First-principles data

Zr₂HfMg (R3̄m)
functional: DFT (r2SCAN)
electric field gradient Vzz at Mg: -1.69 ×10²¹ V/m²
EFG asymmetry parameter η at the Mg site: 0.00
Mg quadrupolar coupling constant CQ (absolute value): 8.12 MHz
highest nuclear quadrupole resonance frequency of magnesium: 2.44 MHz
electric field gradient Vzz at Hf: 13.6 ×10²¹ V/m²
EFG asymmetry parameter η at the Hf site: 0.00